V₂W₄C₃N₃ in No. 156, on the lattice of Nb2W4C3N3 by PBEsol+DMFT -> largest persistent d-electron local moment in the paramagnet 0.155 Bohr magnetons, instantaneous d-shell moment (maximum over sites) 1.781 Bohr magnetons, quasiparticle mass enhancement 1.111
LaNiAl in C2/m by HSE06 -> cell volume per atom 21 Å³ per atom
Fe3Al2 in Fdd2, -0.8% biaxial strain in the (010) plane by r²SCAN -> spin polarisation in the vicinity of the Fermi level -47.35 %, highest spin moment of any atom 2.474 Bohr magnetons
Ba2Ag2TiSe4S in Cm by PET-OMAD-S (machine-learned potential) (remark: without LO-TO splitting) -> top zone-centre optical mode 243 cm⁻¹